{"formula": "beta-diniobium carbide", "sg": "P-31m, #162", "case": "tin dopant on a niobium site (Sn_Nb), 1 out of 18", "xc": "r²SCAN", "remark": "doubtful: the average over energy may be far from the value at the Fermi level itself, and can even change the other way", "density of states within about 0.4 eV of the Fermi level [states/eV per atom]": 0.434}
{"formula": "Ca3Cu2O5", "sg": "Immm", "case": "neutral Cu vacancy, 50-atom cell", "xc": "HSE", "density of states within about 0.4 eV of the Fermi level [states/eV per atom]": 0.120}
{"formula": "ScAs (scandium arsenide)", "sg": "P63/mmc, #194", "case": "magnesium dopant on a scandium site (Mg_Sc), 1 out of 16", "xc": "GGA-PBEsol", "density of states within about 0.4 eV of the Fermi level [states/eV per atom]": 0.190}
{"formula": "BPt3", "sg": "P2221, #17", "case": "gallium dopant on a boron site (Ga_B), 1 out of 8", "xc": "r2SCAN+SOC", "density of states within about 0.4 eV of the Fermi level [states/eV per atom]": 0.481}
{"formula": "L10 AuCu", "sg": "P4/mmm, #123", "case": "platinum dopant on a gold site (Pt_Au), 1 out of 16", "xc": "optB88-vdW", "density of states within about 0.4 eV of the Fermi level [states/eV per atom]": 0.278}
{"formula": "Cr2In4Se7S", "sg": "Cm", "xc": "HSE", "density of states within about 0.4 eV of the Fermi level [states/eV per atom]": 0.197, "spin polarisation near the Fermi level [%]": 14.53, "largest spin moment on one atom [μB]": 3.327}
{"formula": "HfPdTaTi", "sg": "P4mm, #99", "case": "zirconium dopant on a titanium site (Zr_Ti), 1 out of 8", "xc": "r2SCAN+D3(BJ)-ATM", "density of states within about 0.4 eV of the Fermi level [states/eV per atom]": 0.852}
{"formula": "AlCu2Mg9Pd4", "sg": "P1, #1", "case": "distant dopant pair", "xc": "DFT-LDA", "density of states within about 0.4 eV of the Fermi level [states/eV per atom]": 0.344}
{"formula": "CrIr3Mn2Ti6", "sg": "Cmmm, #65", "xc": "GGA-PBEsol", "density of states within about 0.4 eV of the Fermi level [states/eV per atom]": 0.589, "energy of mixing from Ti6CrMn5 and Ti6CrIr5 in the Cmmm structure [meV/atom]": -117.8}
{"formula": "Ca2RuRh3Si4", "sg": "P-4m2", "case": "Au substituting for Rh (site 2 of 3), 1 in 12", "xc": "r²SCAN", "density of states within about 0.4 eV of the Fermi level [states/eV per atom]": 0.380}
{"formula": "Ti5TaSb2", "sg": "P-4m2", "case": "neutral Ta-on-Sb antisite, 32-atom cell", "xc": "optB88-vdW", "density of states within about 0.4 eV of the Fermi level [states/eV per atom]": 1.307}
{"formula": "Ca2AgZn3Sn4", "sg": "C222", "case": "Ge substituting for Sn (site 2 of 3), 1 in 12", "xc": "DFT-LDA", "density of states within about 0.4 eV of the Fermi level [states/eV per atom]": 0.242}
{"formula": "Ga2PtRh3", "sg": "P2/m, #10", "case": "neutral platinum vacancy defect (Vac_Pt), 24-atom supercell", "xc": "GGA-PBEsol", "density of states within about 0.4 eV of the Fermi level [states/eV per atom]": 0.754}
{"formula": "Cu2GeSSeTe", "sg": "P1, #1", "xc": "rMS-RPBEl", "density of states within about 0.4 eV of the Fermi level [states/eV per atom]": 0.275}
{"formula": "Ag3Al4Sr2Zn", "sg": "C222, #21", "case": "indium dopant on a silver site (In_Ag) (4-fold site), 1 out of 9", "xc": "WC", "density of states within about 0.4 eV of the Fermi level [states/eV per atom]": 0.456}
{"formula": "AsFeMn2", "sg": "F-43m, #216", "xc": "mBEEF", "remark": "doubtful", "density of states within about 0.4 eV of the Fermi level [states/eV per atom]": 0.470, "spin polarisation near the Fermi level [%]": 83.42, "largest spin moment on one atom [μB]": 3.040}
{"formula": "BiGa2Mg5", "sg": "I4/mmm, #139", "xc": "BEEF-vdW", "remark": "doubtful", "density of states within about 0.4 eV of the Fermi level [states/eV per atom]": 0.355, "energy of mixing from GaBi3 and GaMg3 in the Pm-3m structure [meV/atom]": -26.95}
{"formula": "BBr3Cl2Sc4", "sg": "P-1, #2", "case": "selenium dopant on a bromine site (Se_Br) (site 1 of 2), 1 out of 9", "xc": "HSE", "density of states within about 0.4 eV of the Fermi level [states/eV per atom]": 0.283}
{"formula": "In2Ni8P", "sg": "P4/mmm, #123", "case": "sulfur dopant on a phosphorus site (S_P), 1 out of 4", "xc": "GGA-PBEsol", "density of states within about 0.4 eV of the Fermi level [states/eV per atom]": 0.802}
{"formula": "Ag6Pd2Pt", "sg": "C2/m, #12", "case": "gold dopant on a silver site (Au_Ag) (next to 8 Ag, 1 Pd and 3 Pt), 16.7% Au substitution", "xc": "HSE", "density of states within about 0.4 eV of the Fermi level [states/eV per atom]": 0.223}
{"formula": "CaZn", "sg": "P63/mmc", "case": "Mg substituting for Zn (site 2 of 2), 1 in 16", "xc": "GGA-PBEsol", "density of states within about 0.4 eV of the Fermi level [states/eV per atom]": 0.756}
{"formula": "NSc2TiZn", "sg": "P2/m, #10", "case": "gallium dopant on a zinc site (Ga_Zn), 1 out of 6", "xc": "GGA-PBEsol", "density of states within about 0.4 eV of the Fermi level [states/eV per atom]": 0.566}
{"formula": "Zr2WMoS8", "sg": "Pmm2", "xc": "HISS", "density of states within about 0.4 eV of the Fermi level [states/eV per atom]": 0.288}
{"formula": "In8Mg4Sr", "sg": "C2/m, #12", "case": "neutral indium vacancy defect (Vac_In) (14-fold site), 26-atom supercell", "xc": "r2SCAN+rVV10", "density of states within about 0.4 eV of the Fermi level [states/eV per atom]": 0.387}
{"formula": "Nb3S6Ti", "sg": "P6322, #182", "case": "phosphorus dopant on a sulfur site (P_S), 1 out of 24", "xc": "HSE", "density of states within about 0.4 eV of the Fermi level [states/eV per atom]": 0.117, "spin polarisation near the Fermi level [%]": 17.25, "net spin moment of the cell [μB]": 3.002, "largest spin moment on one atom [μB]": 0.864}
{"formula": "Sc5NO5", "sg": "C2/m", "xc": "HSE", "density of states within about 0.4 eV of the Fermi level [states/eV per atom]": 0.206}
{"formula": "Al2PdPt8", "sg": "C2/m, #12", "xc": "GGA-PBEsol", "density of states within about 0.4 eV of the Fermi level [states/eV per atom]": 0.726, "shear modulus (Hill average) [GPa]": 76.05, "Young's modulus (Hill average) [GPa]": 206.9, "Poisson's ratio (Hill average)": 0.360, "longitudinal speed of sound in a polycrystal [km/s]": 4.435, "transverse speed of sound in a polycrystal [km/s]": 2.074}
{"formula": "Ga3LaMg9", "sg": "P-1, #2", "xc": "r2SCAN+SOC", "density of states within about 0.4 eV of the Fermi level [states/eV per atom]": 0.372}
{"formula": "MgZn2-type Ni2U", "case": "niobium dopant on a uranium site (Nb_U), 1 out of 12", "xc": "r²SCAN", "density of states within about 0.4 eV of the Fermi level [states/eV per atom]": 1.342, "spin polarisation near the Fermi level [%]": 30.29, "net spin moment of the cell [μB]": 17.29, "largest spin moment on one atom [μB]": 1.481}
{"formula": "PdRuSi2Y", "sg": "I-4m2, #119", "case": "lead dopant on a silicon site (Pb_Si), 1 out of 10", "xc": "HSE", "density of states within about 0.4 eV of the Fermi level [states/eV per atom]": 0.315}
{"formula": "Pd2Cu3", "sg": "C2/m", "case": "Li substituting for Pd, 1 in 12", "xc": "HSE", "density of states within about 0.4 eV of the Fermi level [states/eV per atom]": 0.229}
{"formula": "hexagonal tungsten carbide", "case": "magnesium dopant on a tungsten site (Mg_W), 4.17% Mg substitution", "xc": "DFT-LDA", "density of states within about 0.4 eV of the Fermi level [states/eV per atom]": 0.264}